crystal	space group	case	theory	remark	result
MgVCo2	P4/mmm	-	r2SCAN meta-GGA	-	N(E) within ~0.4 eV of EF 0.529 states/eV per atom; spin polarization around the Fermi energy 30.23 %; highest spin magnetic moment among all atomic sites 1.082 Bohr magnetons
Sc5AlN6	Cmmm	(010) surface, 6.6 Å film	r2SCAN meta-GGA	-	mean nearest-neighbor separation 2.120 Å; film thickness (nucleus to nucleus) 4.401 Å; minimum atomic pair distance r_min 2.021 Å
CaInN	-	(100) surface slab, film thickness ~11 Å, plane indexed on the ordered lattice, Tl replacing the outermost In atoms	SCAN+rVV10	-	N(E) within ~0.2 eV of EF 0.172 states/eV per atom
Pt4Cu2InGa	I4/mmm	-	WC	-	computed electronic band gap 0.00 eV
CaPtSn	P-62m	(10-10) slab, t_film = 19.1 Å	HSE06 hybrid DFT	-	N(E) within ~0.2 eV of EF 0.343 states/eV per atom
Cs2TlAs	P21/m	(010) surface, 7.5 Å film	TASK	-	electron affinity (EA) 0.44 eV
Mg8PdAu2	Immm	(001) slab, t_film = 6.2 Å	HSEsol	doubtful: it includes the strain energy of another functional's geometry	γ_surf 1.00 J m-2
tin niobate	C2/c	Zr(Nb) center, Zr doping level: 12.5%	r2SCAN meta-GGA	-	a-axis length 17.14 Å; length of lattice vector b 4.914 Å; c 5.609 Å; average distance from the dopant site to its 6 nearest neighbors 2.104 Å; ΔV_atom/V_atom 0.673 %
MgInBr3	Pnma	neutral In-on-Mg antisite, 40-atom cell, from the pure elements	DFT (PBEsol)	doubtful	defect formation enthalpy ΔHf 2.83 eV
Hf2ZrTiTe8	-	sheet	HSE06 hybrid DFT	-	work function φ 4.80 eV
AlSnS2	I4/mcm	-	HSE06 hybrid DFT	-	computed electronic band gap 0.00 eV
Hg2Zn2SeTe3	P3m1	V(Hg)^0 center (next to 1 Se and 3 Te), 32-atom supercell	r2SCAN meta-GGA	-	average outward relaxation of the first-neighbor shell around the defect -0.294 Å; largest displacement of a host atom 0.305 Å
SnPt3Se8	P-3m1	P(Se) center (site 1 of 4), substitution level 1/32	vdW-DF2	-	N(E) within ~0.4 eV of EF 0.180 states/eV per atom
PbSnSSe	R-3m	(10-10) slab, t_film = 3.6 Å	WC	doubtful: it includes the strain energy of another functional's geometry	γ_surf 0.52 J m-2
NiAu2	C2/m	-	DFT (PBEsol)	without LO-TO splitting	highest-frequency Γ mode without LO–TO splitting 231 1/cm
CrAl	P4/nmm	(001) surface, 11.6 Å film	HSE06 hybrid DFT	doubtful: it includes the strain energy of another functional's geometry	γ_surf 1.09 J m-2
Mg4SnSiO8	C2/m	V(O)^0 center (next to 3 Mg and 1 Sn), 28-atom supercell	DFT-LDA	-	computed largest gap near EF 2.558 eV; computed energy separation between the highest filled and lowest empty states 2.558 eV
Pb3Sn2SeTe4	I4/mmm	-	HSE06 hybrid DFT	-	a-axis length 4.521 Å; c 31.93 Å; crystal density 7.372 g/cm^3; mean nearest-neighbor separation 3.148 Å; minimum atomic pair distance r_min 3.041 Å
MgCo	Fd-3m	V(Co)^0 center (site 1 of 2), cobalt-rich, 24 atoms/cell	rev-vdW-DF2	doubtful: it includes the strain energy of another functional's geometry	defect formation enthalpy ΔHf 1.75 eV
Sr2ScPd7P3	I-4m2	V(P)^0 center (4-fold site), 26-atom supercell	DFT (PBEsol)	-	N(E) within ~0.4 eV of EF 0.430 states/eV per atom
Cd2SPo	I-42d	-	HSE06 hybrid DFT	-	computed min. direct gap 0.757 eV
MgCdTe2	Pmc21	(110) surface, 11.9 Å film	DFT (PBEsol)	-	γ_surf 0.29 J m-2
ScNi4Cu	F-43m	V(Cu)^0 center, 24-atom supercell	HSE12	-	N(E) within ~0.4 eV of EF 0.480 states/eV per atom
RuPt12Pd3	P4/mmm	-	DFT (PBEsol)	-	N(E) within ~0.4 eV of EF 1.480 states/eV per atom
CaCu2Si	R-3m	(11-20) slab, t_film = 6.1 Å	MS0	-	N(E) within ~0.2 eV of EF 0.392 states/eV per atom
Fe3Ir8	C2/m	-	DFT (PBEsol)	-	N(E) within ~0.4 eV of EF 1.058 states/eV per atom; spin polarization around the Fermi energy 1.11 %; highest spin magnetic moment among all atomic sites 2.342 Bohr magnetons
Ti2Sn	P63/mmc	-	DFT (PBEsol)	-	N(E) within ~0.4 eV of EF 0.902 states/eV per atom
K2AgCoH6	P-3m1	-	PBEsol+DMFT	-	largest long-lived d-shell local moment in the paramagnetic state 0.000 Bohr magnetons; highest instantaneous on-site magnetic moment of the d electrons 1.174 Bohr magnetons
TaV2W3	P4/mmm	Re substituting for W (next to 8 V and 6 W), 1 in 12	PET-MAD-S 1.6 (machine-learned potential)	-	substitution energy E_sub -0.61 eV
Cs2NbSBr5	I4mm	Br(S)^0 center, 36-atom supercell	r²SCAN+D3(BJ)-ATM	-	computed largest gap near EF 1.263 eV; computed energy separation between the highest filled and lowest empty states 0.300 eV
AgSn2Se3	Immm	(010) slab, t_film = 5.7 Å	r2SCAN meta-GGA	-	work function φ 4.83 eV
Rh4Al	I4/m	Sn(Al) center, Sn doping level: 16.7%	r²SCAN+D3(BJ)	-	N(E) within ~0.4 eV of EF 0.903 states/eV per atom